We ran HSE06//r2SCAN+rVV10 on the removal of one surface atom as GeCl3(g) on clean p(2×2)-reconstructed Ge(100) surface with asymmetric (buckled) dimers after uptake of 7.8 Cl atoms/nm² (surface area of 1.28 nm² per cell) (remark: not checked against measurements; a rebuilt layer, which a real surface needn't reach; an upper bound) and found that its ΔE_removal at the most favorable site found, with any ligands drawn from the surface is 2.15 eV. We ran rev-vdW-DF2//r2SCAN+rVV10 on the removal of one surface atom as AlCl3(g) on initially clean amorphous Al2O3 after adsorption of 5.4 HCl/nm² (surface area of 1.11 nm² per cell) (remark: not checked against measurements; a rebuilt layer, which a real surface needn't reach; an upper bound; one patch of a glass that a learned potential made) and found that its ΔE_removal at the most favorable site found, with any ligands drawn from the surface is 3.62 eV. When the removal of one surface atom as H2O(g) on initially bare tetragonal SrTiO3(001), TiO2-ended, after adsorbing 7.4 HF per nm² (1.21 nm² cell) is calculated with RPBE//r2SCAN+rVV10 (remark: not checked against measurements; a rebuilt layer, which a real surface needn't reach; an upper bound), the ΔE_removal at the most favorable site found, with any ligands drawn from the surface is 0.42 eV. We ran r2SCAN+rVV10 on the removal of one surface atom as Rh(g) on initially bare Rh(111), after adsorbing 5.4 N per nm² (0.75 nm² cell) (remark: not checked against measurements; an upper bound; r2SCAN+rVV10's magnetism here may be an artefact) and found that its ΔE_removal at the most favorable site found, with any ligands drawn from the surface is 6.80 eV. When the removal of one surface atom as SiBr3(g) on initially bare Si(111)-(2×2) adatom–rest-atom surface after adsorption of 7.8 HBr per nm² (surface area of 1.53 nm² per cell) is calculated with rev-vdW-DF2//r2SCAN+rVV10 (remark: not checked against measurements; a rebuilt layer, which a real surface needn't reach; an upper bound), the ΔE_removal at the most favorable site found, with any ligands drawn from the surface is 2.46 eV. When the removal of one surface atom as InCl3(g) on HCl-adsorbed InP(110) (surface density 6.1 HCl nm⁻², no preadsorbed species) (surface area of 1.47 nm² per cell) is calculated with r2SCAN+rVV10 (remark: not checked against measurements; a rebuilt layer, which a real surface needn't reach; an upper bound), the ΔE_removal at the most favorable site found, with any ligands drawn from the surface is 1.89 eV.